At the RPBE//rev-vdW-DF2 level, CH2CH2OH adsorbed on the Rh(111) surface with 1.9 preadsorbed EtCp ligands per nm² (in-plane cell area 1.57 nm²) (remark: the same calculation in rev-vdW-DF2 missed its lab check on clean surfaces) shows a formation energy (against CH4(g), H2O(g) and H2(g)) of 2.67 eV. According to DFT-HSE06, interstitial H in amorphous In-Ge oxide (In:Ge = 5:1) (mean over 4 sites with 1 Ge around the site, Fermi level at the conduction band minimum, against ½H2) (remark: a learned potential made the glass; not checked against measurements) has a formation energy (charge -1, counting only the hydride at -1) of 1.66 eV.